Calculated properties

According to r2SCAN+rVV10 with HSE06 band edges, a Pt2Si3(0001) [P63/mmc] contact on Ge(111) [Fd-3m] (remark: this method failed a lab check: a barrier's change between two metals on one substrate) has an electron barrier of 0.810 eV and a hole barrier of -0.139 eV.

At the r2SCAN+rVV10 with HSE06 band edges level, Li2CO3(001) (zabuyelite type) with a Bi(0001) overlayer shows an electron barrier of 3.43 eV.

According to r2SCAN+rVV10 with HSE06 band edges, a ThTe(111) [Pm-3m] contact on BaMg2Sb2(0001) [P-3m1] (remark: this method failed a lab check: a barrier's change between two metals on one substrate) has an electron barrier of 0.0279 eV and a hole barrier of 1.14 eV.

At the r2SCAN with HSE06 band edges level, Cu on Ge(111) (remark: this method failed a lab check: a barrier's change between two contacts on one III–V crystal; this method failed a lab check: a barrier's change between two nitrides or other such compounds on Si or Ge) shows an electron barrier of 0.564 eV and a hole barrier of 0.0882 eV. As measured, Cu on Ge has a Schottky barrier for electrons of 0.48 eV (300 K, n-type).

According to r2SCAN+rVV10 with HSE06 band edges, a TiAl3(101) [I4/mmm] contact on B(11-20) [R-3m] (remark: this method failed a lab check: a barrier's change between two metals on one substrate) has an electron barrier of 1.50 eV and a hole barrier of 0.553 eV.

According to r2SCAN+rVV10 with HSE06 band edges, a HfC(100) [Fm-3m] contact on RbPrSe2(10-14) [R-3m] (remark: this method failed a lab check: a barrier's change between two metals on one substrate; 4f levels left out) has an electron barrier of 1.26 eV and a hole barrier of 1.25 eV.

According to r2SCAN+rVV10 with HSE06 band edges, a LaCd(111) [Pm-3m] contact on Ga2O3(01-12) [R-3c] (remark: this method failed a lab check: a barrier's change between two metals on one substrate) has an electron barrier of 0.158 eV and a hole barrier of 4.48 eV.

According to r2SCAN+rVV10 with HSE06 band edges, a NbAs2(20-1) [C2/m] contact on CdSiAs2(110) [I-42d] (remark: this method failed a lab check: a barrier's change between two metals on one substrate) has an electron barrier of 0.714 eV and a hole barrier of 0.740 eV.

At the r2SCAN with HSE06 band edges level, Cr3Si on Si(110) shows an electron barrier of 0.372 eV and a hole barrier of 0.747 eV.

At the r2SCAN with HSE06 band edges level, Sr deposited on InAlAs2(110) (remark: this method failed a lab check: a barrier's change between two contacts on one III–V crystal; this method failed a lab check: a barrier's change between two nitrides or other such compounds on Si or Ge) shows an electron barrier of 0.180 eV and a hole barrier of 1.18 eV.

According to r2SCAN+rVV10 with HSE06 band edges, a TaIrTe4(001) [Pmn21] contact on CdP2(100) [Pna21] (remark: this method failed a lab check: a barrier's change between two metals on one substrate) has an electron barrier of 1.48 eV and a hole barrier of 0.634 eV.

At the r2SCAN+rVV10 with HSE06 band edges level, I4/m Ti5Te4(110) on Fm-3m RbI(100), fit 2 (remark: this method failed a lab check: a barrier's change between two metals on one substrate) shows an electron barrier of 1.58 eV and a hole barrier of 3.03 eV.

According to r2SCAN+rVV10 with HSE06 band edges, a Ni3Si(100) [Pm-3m] contact on MgNb2O6(110) [Pbcn], coincidence cell 4 (remark: this method failed a lab check: a barrier's change between two metals on one substrate) has an electron barrier of 1.68 eV and a hole barrier of 3.50 eV.

According to r2SCAN+rVV10 with HSE06 band edges, Fm-3m Ag(111) on R-3 CaPtF6(01-12) (remark: this method failed a lab check: a barrier's change between two metals on one substrate) has an electron barrier of 3.17 eV and a hole barrier of 1.48 eV.

According to r2SCAN+rVV10 with HSE06 band edges, a Bi(0001) [R-3m] contact on KZnF3(110) [Pm-3m] (remark: this method failed a lab check: a barrier's change between two metals on one substrate) has an electron barrier of 1.49 eV and a hole barrier of 4.89 eV.

At the r2SCAN+rVV10 with HSE06 band edges level, Pnma IrSi(010) on Cmcm BaPdS2(110) (remark: this method failed a lab check: a barrier's change between two metals on one substrate) shows an electron barrier of -0.0709 eV and a hole barrier of 1.27 eV.